Computed values

We ran r²SCAN on HfZr3Pd2 (Fd-3m, No. 227) and found that its volume is 20 Å3/atom.
We ran HSE06 on LaAc3O3(O2)3 (R3c, No. 161) and found that its volume is 15 Å3/atom.
When Sr8InSn7O24 (P-1, No. 2) is calculated with r2SCANh, the volume is 13 Å3/atom.
When TiCoRu2B (P4/mbm, No. 127) is calculated with r²SCAN, the volume is 12 Å3/atom.